| formula | symmetry | system | functional | remark | calculated bandgap energy [eV] |
|---|---|---|---|---|---|
| Ga2Pd4Mg3 | P-3m1 | ε_biax = +1.2% in the (0001) plane | r2SCAN+SOC | - | 0.00 |
| Hg6Mg2S5Se3 | P3m1 | - | LDA | - | 0.00 |
| ZnAl4As4S | R3m | -3.6% biaxial strain in the (0001) plane, other dimensions held | HSE06 | - | 1.77 |
| Au2RbAs | Cmcm | - | M06-HF | - | 5.71 |
| Ag2RbCsSSe | Amm2 | - | HSE06 | - | 2.64 |
| Hg6TeS5 | P31m | - | MN15-L | - | 0.00 |
| Ge7Se6Te | C2/m | under 1.5 GPa pressure | r2SCAN0 | doubtful | 0.73 |
| BaLi2GeS3Se | Cm | - | SCAN | - | 2.30 |
| ZnPd3O6 | Cmmm | -1.5% strain along [010], no Poisson relaxation | PBEsol | - | 0.18 |
| OsRbBr6 | R-3m | under 1 GPa pressure | PBEsol | - | 0.00 |
| CdCa2BaSi2O8 | P-3m1 | at the lattice parameters of BaCa2MgSi2O8 | PBEsol | - | 4.49 |
| Zn3NaKO4 | Cm | ε_biax = +2.25% in the (001) plane | HSE06 | - | 2.86 |